DFT results

## amorphous multicomponent oxide with In, Ga and Zn cations in a mole ratio of 1:3:6, In atom (bonded to 6 O at 2.15 to 2.28 Å), no defects, quench #5
r²SCAN with semicore states results
remark: such values missed their lab check, which had only other elements; a learned potential made the glass
quadrupole coupling constant C_Q of ¹¹⁵In: 128 MHz

## Ru in #194, ordered alloy with Zn on 1 of 16 Ru sites, electrically neutral P-6m2 cell of Ru₁₅Zn, tensile test along [0001], fully relaxed apart from the imposed strain
PBEsol results
remark: not checked against measurements; earlier instabilities weren't tested; the pure host has one before its peak
theoretical tensile strength, taken at the first true-stress peak: 34.2 GPa
engineering tensile strain at peak stress: 13.8 %
relative change in theoretical tensile strength σth vs. the pure host: -28.3 %